Computed values

CaPb$_2$Te$_3$(11-20) surface in P-3m1, trigonal, 11.3 Å film / HSE / surface energy: 0.45 J/m²
Ge$_3$Si in P2$_1$/m, monoclinic, neutral vacancy on the Ge sublattice (site 3 of 3), 32-atom cell, Ge-rich / PET-OMAD-S (machine-learned potential) / formation energy: 2.20 eV